Simulation summary

| crystal | symmetry | case | theory | remark | result |
|---|---|---|---|---|---|
| Co4Au5 | I4/mmm | spins alternating (001) planes | SCAN+rVV10 | - | density of states within about 0.4 eV of the Fermi level 0.738 states/eV per atom; largest spin moment on one atom 2.120 μB |
| RuFe2AlC | P4/mmm | spins parallel | DFT-PBEsol | - | density of states within about 0.4 eV of the Fermi level 0.851 states/eV per atom; spin polarisation near the Fermi level -41.89 %; largest spin moment on one atom 1.444 μB |
| Ge<sub>5</sub>Si<sub>4</sub>C<sub>3</sub> | Pm | +5.4% shear, axes [001] and [010] | MS2 | - | density of states within about 0.4 eV of the Fermi level 0.066 states/eV per atom |
| Pt<sub>3</sub>Ni<sub>4</sub>Ge<sub>4</sub> | P3m1 | uniaxially strained by +0.8% along [0001] | DFT (r2SCAN) | - | density of states within about 0.4 eV of the Fermi level 0.415 states/eV per atom; energy relative to the unstrained cell 0.255 meV/atom; uniaxial stress, positive in tension 0.780 GPa |
| Mn8CoNi3Al4 | P-43m | +1.6% uniaxial strain along [110] | DFT-PBEsol | doubtful | density of states within about 0.4 eV of the Fermi level 0.844 states/eV per atom; spin polarisation near the Fermi level -1.02 %; largest spin moment on one atom 2.626 μB; energy relative to the unstrained cell 1.144 meV/atom; uniaxial stress, positive in tension 2.396 GPa |
| W<sub>2</sub>Mo<sub>4</sub>AlGa | P-1 | ordered Pmmm structure | r2SCAN+SOC | - | density of states within about 0.4 eV of the Fermi level 0.421 states/eV per atom |
| BaCoC<sub>2</sub>O<sub>6</sub> | R-3m | ferromagnetically ordered | DFT (r2SCAN) | - | density of states within about 0.4 eV of the Fermi level 0.268 states/eV per atom; spin polarisation near the Fermi level -100 %; largest spin moment on one atom 2.641 μB |
| Sn<sub>3</sub>C<sub>6</sub>Si<sub>5</sub> | R3m | - | DFT-PBEsol | - | density of states within about 0.4 eV of the Fermi level 0.195 states/eV per atom |
| Sb<sub>2</sub>InSn | Cmmm | - | DFT (LDA) | - | density of states within about 0.4 eV of the Fermi level 0.520 states/eV per atom |
| IrPdNi4Ge4Si2 | I4mm | +2.4% biaxial strain in the (100) plane, other dimensions held | DFT (r2SCAN) | - | density of states within about 0.4 eV of the Fermi level 0.472 states/eV per atom; energy relative to the unstrained cell 17.03 meV/atom; mean in-plane stress, positive in tension 7.677 GPa |
| SrPd<sub>4</sub>O<sub>8</sub> | R-3m | - | DFT (r2SCAN) | doubtful: the average over energy may be far from the value at the Fermi level itself, and can even change the other way | density of states within about 0.4 eV of the Fermi level 0.789 states/eV per atom |
| La2NiSb | Pnma | +2% uniaxial strain along [001] | DFT (LDA) | - | density of states within about 0.4 eV of the Fermi level 0.828 states/eV per atom |
| Zr<sub>4</sub>NO | Pmmm | - | DFT (LDA) | - | density of states within about 0.4 eV of the Fermi level 0.510 states/eV per atom |
| W<sub>2</sub>MoCrN<sub>4</sub> | P-6m2 | - | BEEF-vdW | - | density of states within about 0.4 eV of the Fermi level 0.570 states/eV per atom |
| IrTl2SbO8 | Cmmm | - | SCAN+rVV10 | - | density of states within about 0.4 eV of the Fermi level 0.154 states/eV per atom; spin polarisation near the Fermi level 32.49 %; largest spin moment on one atom 0.997 μB |
| FeCoSi | Pnma | - | DFT (r2SCAN) | - | density of states within about 0.4 eV of the Fermi level 0.712 states/eV per atom; spin polarisation near the Fermi level -50.22 %; largest spin moment on one atom 2.296 μB |